Computed values

Compound & Space group & System & Theory & Strain energy [meV/atom] & avg. in-plane stress (+ = tension) [GPa] \\
\hline
Rb2CsScF6 & I4/m & +2.4% biaxial strain in the (110) plane & r2SCAN meta-GGA & 3.839 & 1.412 \\
Ge$_4$HfO$_{16}$Si$_2$Zr & C2/m & under biaxial strain of -2.25% in the (001) plane & PET-MAD-S 1.6 (machine-learned potential) & 12.12 & -8.947 \\